Calculated properties

an isolated pair of neutral Mg and Bi atoms, lowest electronic state found, relative to the separate atoms by scalar-relativistic LDA (remark: not checked against measurements; lacks spin-orbit coupling, which matters here) → interaction energy (1 Å apart) 129.1 eV, interaction energy (1.1 Å apart) 83.70 eV, interaction energy (1.2 Å apart) 55.48 eV, interaction energy (1.3 Å apart) 37.53 eV, interaction energy (1.4 Å apart) 25.76 eV, interaction energy (1.5 Å apart) 17.69 eV
isolated neutral Tc–Sn diatomic system, spin treatment: unrestricted, state: lowest found by scalar-relativistic r²SCAN → expectation value of S² (1.4 Å apart) 0.75, expectation value of S² (1.5 Å apart) 3.78, expectation value of S² (1.6 Å apart) 3.78, expectation value of S² (1.8 Å apart) 3.84, expectation value of S² (2 Å apart) 3.93, expectation value of S² (2.2 Å apart) 4.16
isolated neutral Co–Se diatomic system, lowest electronic state found, interaction energy divided by the bare nuclear Coulomb repulsion by scalar-relativistic r²SCAN (remark: not checked against measurements; r2SCAN's free Co atom has a configuration that isn't the lowest in CCSD(T)) → screening function (1.5 Å apart) 0.000620, screening function (1.6 Å apart) 0.000184, screening function (1.8 Å apart) -0.000324, screening function (2 Å apart) -0.000533
an isolated pair of neutral Ne and Lu atoms, lowest electronic state found, relative to the separate atoms by scalar-relativistic CCSD(T) (remark: not checked against measurements) → interaction energy (0.25 Å apart) 6802.8 eV, interaction energy (0.3 Å apart) 4393.5 eV, interaction energy (0.35 Å apart) 2910.9 eV, interaction energy (0.4 Å apart) 1997.3 eV, interaction energy (0.45 Å apart) 1417.5 eV, interaction energy (0.5 Å apart) 1030.4 eV
a-Si3N4 with 4.3 NH2/nm² and 4.3 NH/nm², reaction RuO4 → RuO4* (in which the surface's Si-N bond parts) at a full inhibitor layer of 2,2,6,6-tetramethyl-3,5-heptanedione (enol) (bound by Hthd + NH2* → C11H19O2* + NH3; 1.7 per nm²), A = 1.16 nm², P = 10 Pa by transition-state theory on HSE06-D3(BJ)//r²SCAN+rVV10 (remark: not checked against measurements; a structure isn't fully relaxed; from a constrained structure, not a true saddle; its edge-sharing tetrahedra may be unusually reactive; its electronic state is in doubt; one patch of a glass that a learned potential made; other bonds change too; the final products' energy is unknown; the slab has a lower form; with estimated vibrations) → log10 of the net rate per site in s⁻¹, ignoring competing reactions (150 °C) -25.7, log10 of the net rate per site in s⁻¹, ignoring competing reactions (250 °C) -20.6, log10 of the net rate per site in s⁻¹, ignoring competing reactions (350 °C) -17.1
P42/nmc Hf0.5Zr0.5O2 containing 12.5 cation% Al, 6.25 cation% Si and compensating vacancies on 3.12% of O sites, zero stress, one Hf13Zr13Al4Si2O62 special quasirandom structure (SQS) by r²SCAN (remark: the same calculation in r2SCAN+rVV10 missed its lab check; the polar phase is strongly distorted; the tetragonal cell is distorted, and is tetragonal only on average) → energy relative to the polar Pca21 phase -107.1 meV per formula unit
bare Co(0001), reaction Ru(tmm)(CO)3 → Ru(tmm)(CO)2* + CO* (Ru(tmm)(CO)3 = tricarbonyl(trimethylenemethane)ruthenium) at a full inhibitor layer of ethanol (bound by EtOH → C2H5O* + ½ H2; 5.4 per nm²), less one molecule per cell,, 1.47 nm² cell, gas at 10 Pa by transition-state theory on rev-vdW-DF2//r²SCAN+rVV10 (remark: not checked against measurements; from a constrained structure, not a true saddle; the product can fall back, so it assumes a further step that takes 1 s; the reference layer relaxed to a lower form; the top may be a constrained point on the way into the layer; with estimated vibrations) → log10 of the net rate per site in s⁻¹, ignoring competing reactions (150 °C) -12.0, log10 of the net rate per site in s⁻¹, ignoring competing reactions (250 °C) -11.9, log10 of the net rate per site in s⁻¹, ignoring competing reactions (350 °C) -12.4
hydroxylated α-Al2O3(0001) slab carrying 15.3 bridging OH groups per square nanometer of surface, Al atom (bonded to C and 2 Cl, and to O of the surface) of intact adsorbed AlMeCl2, coverage = 0.73/nm2 by r²SCAN ΔSCF on r²SCAN+rVV10 geometries (remark: its lab check passed, but had no case like this) → core-level Al 2p3/2 binding-energy shift (relative to the substrate's own line) 1.17 eV, initial-state part of the Al 2p3/2 shift (relative to the substrate's own line) 1.00 eV, final-state (screening) part of the Al 2p3/2 shift (relative to the substrate's own line) 0.17 eV
c-silicon, Ga at a substitutional site paired with Al at a substitutional site (Ga_Si–Al_Si), charge -1, spin 1/2, about C3v symmetry, nucleus: Si with 4 Si at 2.35 to 2.36 Å, 6.09 Å from the atom with the most spin, mean of 3 alike by HSE06 (remark: the isotropic part lacks core polarization) → principal ²⁹Si hyperfine value (smallest in size) -11.3 MHz, principal ²⁹Si hyperfine value (middle in size) -11.7 MHz, principal ²⁹Si hyperfine value (largest in size) -21.5 MHz
the aqueous cleavage of the Ge-S bond of GeH2(OH)-SGeH3 (a cluster model of GeS2) by H3PO4, 3 further explicit waters, etchant at 1 mol/L, direct path with no adduct by r²SCAN-D4/SMD//B3LYP-D4 (remark: this method missed its lab check; the change with temperature is unreliable) → log10 of the Eyring rate per bond in s⁻¹ (80 °C, 1 mol/L of etchant) 1.0, log10 of the Eyring rate per bond in s⁻¹ (160 °C, 1 mol/L of etchant) 1.3
Si dangling bond back-bonded to three Si atoms near the SiO2/Si(001) interface (model 3), interface 2, 0.9 Å on the Si side, Fermi level at the Si valence-band top, referenced to H2 molecules by HSE06 (remark: one site in one model; not checked against measurements) → formation energy from the H-passivated site (charge +1) 1.22 eV, formation energy from the H-passivated site (charge 0) 1.10 eV, formation energy from the H-passivated site (charge -1) 2.04 eV
Mo (110), bare, reaction [C4H9S]* + MoCl5 → Cl* + [C4H9S]MoCl4* at a full inhibitor layer of butanethiol (bound by BuSH → C4H9S* + ½ H2; 5.9 per nm²), cell footprint 1.54 nm² by rev-vdW-DF2//r²SCAN+rVV10 (remark: not checked against measurements; from a constrained structure, not a true saddle; the top may be a constrained point on the way into the layer) → transition-state energy (relative to the separated reactants) 1.67 eV
gas-phase reaction HfCpEt3 → HfCpHEt2 + C2H4 by transition-state theory on ωB97M-V (remark: not checked against measurements; the saddle lies below the separated products) → log10 of the high-pressure rate constant in s⁻¹ (200 °C) -1.0, log10 of the high-pressure rate constant in s⁻¹ (300 °C) 1.3, log10 of the high-pressure rate constant in s⁻¹ (400 °C) 2.9
underdense amorphous InGaZnO4 of density 5.24 g/cm³, In atom (bonded to 6 O; 3.47 Å from the defect) at an O vacancy holding one H (charge +1; as H on metal; the missing O was bonded to 1 In, 1 Ga and 1 Zn; nearest metals Ga at 1.6 Å, Zn at 2.1 Å, In at 2.5 Å, Zn at 3.0 Å and In at 3.6 Å) by LAK on r²SCAN geometries (remark: such values missed their lab check, which had only other elements; a learned potential made the glass) → quadrupole coupling C_Q of ¹¹⁵In 191 MHz
gas-phase reaction BiH2(nPr) → BiH + C3H8 by CCSD(T)//PBE0-D3(BJ) (remark: not checked against measurements; spin-orbit coupling is treated only roughly) → reaction enthalpy at 298 K -21.7 kJ/mol
Si3N4 on (001) silicon, N atom (bonded to 3 Si at 1.71 to 1.84 Å; 2.4 Å from the defect's centre; 3.0 Å into the amorphous Si3N4 from the interface) at interstitial H (charge -1; 1.1 Å into the amorphous Si3N4 from the interface) in a stack by PBEsol ΔSCF on HSE06 geometries (remark: atoms' shifts narrowly missed their lab check; one small model of the interface) → core-level N 1s binding-energy shift (relative to the same atom without the defect) -1.13 eV, initial-state part of the N 1s shift (relative to the same atom without the defect) -1.10 eV, final-state (screening) part of the N 1s shift (relative to the same atom without the defect) -0.03 eV